We ran r2SCAN+D3(BJ) on C6N6O3 in P2_1 (at a pressure of 2 GPa) (remark: doubtful) and found that its hole effective mass m_h* harmonically averaged over directions is 3.598 m_0.
When alpha-PbO2-type SnO2 in Pbcn (-3% biaxial strain in the (100) plane) is calculated with SOGGA, the hole effective mass m_h* harmonically averaged over directions is 1.273 m_0, the median energy of optical excitations is 8.589 eV, the strain energy E_s is 15.12 meV per atom and the average in-plane normal stress (+ tensile, − compressive) is -6.723 GPa.
We ran mTASK on Al2TeSe in P63mc and found that its hole effective mass m_h* harmonically averaged over directions is 0.715 m_0.
We ran GLLB-SC on CsLiTeBr4Cl2 in C2 (remark: doubtful) and found that its hole effective mass m_h* harmonically averaged over directions is 5.614 m_0.
When Ag3AuHg2O8 in P-1 is calculated with DFT (PBEsol), the hole effective mass m_h* harmonically averaged over directions is 2.678 m_0.
We ran rVV10 on Si4H8N2S2 in C2/c and found that its hole effective mass m_h* harmonically averaged over directions is 4.711 m_0.
We ran r2SCAN meta-GGA on molybdenum(VI) oxide-II (+1.5% [100]/[010] shear strain) (remark: doubtful) and found that its hole effective mass m_h* harmonically averaged over directions is 1.704 m_0.
When MgSn2Br6 in C2/m is calculated with DFT-LDA, the hole effective mass m_h* harmonically averaged over directions is 0.960 m_0, the Voigt–Reuss–Hill shear modulus is 11.95 GPa, the Young's modulus (Voigt–Reuss–Hill average) is 31.67 GPa and the ν_VRH is 0.326.
When RbCN in R3m (in the KCN lattice) is calculated with DFT-LDA, the hole effective mass m_h* harmonically averaged over directions is 1.944 m_0.
When ZrTiPd2Si2 in R3m (under biaxial strain of +1.6% in the (11-20) plane) is calculated with r2SCAN+rVV10, the hole effective mass m_h* harmonically averaged over directions is 0.679 m_0, the strain energy E_s is 7.176 meV per atom and the average in-plane normal stress (+ tensile, − compressive) is 4.033 GPa.
We ran DFT-LDA on Cu2MoSe4 in I-42m and found that its hole effective mass m_h* harmonically averaged over directions is 0.588 m_0, its Voigt–Reuss–Hill shear modulus is 20.31 GPa, its Young's modulus (Voigt–Reuss–Hill average) is 50.93 GPa, its elastic constant C11 is 110.7 GPa and its elastic constant C12 is 16.33 GPa.
We ran HSE06 hybrid DFT on SrNb2O6 (strontium metaniobate) in P-31m (under biaxial strain of -1.6% in the (0001) plane) (remark: doubtful: two programs disagree under PBEsol) and found that its hole effective mass m_h* harmonically averaged over directions is 1.328 m_0.
When Hf3WN6 in Cmc2_1 is calculated with DFT (PBEsol) (remark: doubtful), the hole effective mass m_h* harmonically averaged over directions is 1.442 m_0.
We ran r2SCAN meta-GGA on tetragonal calcium titanium oxide perovskite (-2.25% [001] uniaxial strain, lateral dimensions fixed) and found that its hole effective mass m_h* harmonically averaged over directions is 1.905 m_0, its strain energy E_s is 7.985 meV per atom and its uniaxial stress σ (positive in tension) is -9.950 GPa.
We ran r2SCAN meta-GGA on Rb2AgBr7 in I4/mmm (remark: doubtful) and found that its hole effective mass m_h* harmonically averaged over directions is 0.398 m_0.
When SiCl3 in R-3 (+0.75% shear strain between [1-100] and [11-20]) is calculated with HSE06+D3 (remark: doubtful), the hole effective mass m_h* harmonically averaged over directions is 2.424 m_0.